Computed values

Within SCAN, rhombohedral IrCo (#166) (under biaxial strain of -2.4% in the (0001) plane) is found to have a net magnetic moment μ of 0.0 μB per atom.